Simulation summary

## O10 Ra2 Rb1 Ta3 in Amm2, no. 38
r²SCANh results
atomic volume: 14.9 Å³ per atom

## Ca1 Ge1 Mg1 in Pnma, no. 62
DFT (PBE) results
crystallographic density Dx: 3.22 g cm⁻³
cohesive energy (E_coh): 2.95 eV per atom
N(EF): 0.04 per eV per atom

## LiCu3O3 in P4/mmm
DFT (PBE) results
crystallographic density Dx: 5.76 g cm⁻³
cohesive energy (E_coh): 3.77 eV per atom
N(EF): 0.68 per eV per atom

## Cu2 K1 P1 in P4/nmm, no. 129
HSEsol results
atomic volume: 21.8 Å³ per atom

## CsFe(SeO4)2 in C2/m
r²SCAN+U results
formation enthalpy: -1.21 eV per atom

## Re2Ni2Os in Ama2
DFT (r2SCAN) results
modulus of elasticity in shear: 141 GPa
Young's modulus (Y): 371 GPa

## SrMg2N2 in P-3m1
r²SCANh results
theoretical direct gap Eg^dir: 3.06 eV
crystallographic density Dx: 3.83 g cm⁻³

## Cu2 S3 Se1 in Pm, no. 6
r²SCAN+rVV10 results
net spin moment: 0.00 μ_B/atom

## Cs2 Hg3 Sn2 in I2_13, no. 199
DFT (PBE) results
net spin moment: 0.00 μ_B/atom

## Ca2 Eu1 O3 in P-3m1, no. 164, U: 5, valence: 2
r²SCAN+U, with Eu²⁺ and U = 5 eV results
band gap calculated using r²SCAN+U with explicit 4f electrons: 1.12 eV

## Au1 Ga1 O4 Zn2 in P-3m1, no. 164
DFT (r2SCAN) results
atomic volume: 12.0 Å³ per atom

## Mn2 Ni1 Sn6 in I4/m, no. 87
DFT (r2SCAN) results
net spin moment: 0.00 μ_B/atom

## NdMg3Pt3In3 in P-6m2
DFT (r2SCAN) results
remark: 4f levels left out
theoretical bandgap energy: 0.00 eV

## F6 La1 Rb3 in R3, no. 146
DFT (r2SCAN) results
energy relative to the most stable decomposition products: 51 meV/atom

## Ba4 Sb3 in I-43d, no. 220
DFT (r2SCAN) results
theoretical bandgap energy: 0.00 eV

## Co1 I2 in Pna2_1, no. 33
r²SCAN+U+rVV10 results
atomic volume: 36.2 Å³ per atom

## Ba2 O6 V1 W1 in Fm-3m, no. 225, transition: Néel
r²SCAN+U fit to orders results
mean-field T_N from exchange constants fitted to magnetic orderings: 136 K
Curie–Weiss temperature ΘCW from exchange parameters fitted to magnetic orderings: -365 K
spin-wave bandwidth (total-energy mapping method): 44 meV
spin-wave velocity (total-energy mapping): 27.3 km/s

## Cr4 Fe1 S8 V1 in P2/m, no. 10
DFT (r2SCAN) results
maximum on-site magnetic moment: 3.31 μB
Js: 0.00 T
energy of the lowest non-ferromagnetic order relative to the ferromagnetic state: -96 meV per magnetic atom

## Fe1 H2 O2 in P-3m1, no. 164
r²SCAN+U+rVV10 results
theoretical direct gap Eg^dir: 2.39 eV

## Ni1 Pt1 S2 Si2 in P2_1, no. 4
DFT (r2SCAN) results
crystallographic density Dx: 6.80 g cm⁻³
energy relative to the most stable decomposition products: 112 meV/atom
cohesive energy (E_coh): 4.89 eV per atom

## Na2BaBi2O5 in P1
r²SCAN+rVV10 results
atomic volume: 16.9 Å³ per atom

## Ca2 Ni1 Sn2 in C2/m, no. 12
DFT (r2SCAN) results
formation enthalpy: -0.60 eV per atom

## F6 Mg1 Si1 in R-3, no. 148, start: r²SCAN
G0W0 from r²SCAN results
minimum direct G0W0 band gap (r2SCAN starting point): 13.75 eV
minimum direct gap minus fundamental gap from G0W0 on top of r2SCAN: 0.00 eV

## F8 Mn1 Ti1 in Imm2, no. 44
r²SCAN+U results
crystallographic density Dx: 3.51 g cm⁻³
energy relative to the most stable decomposition products: 8 meV/atom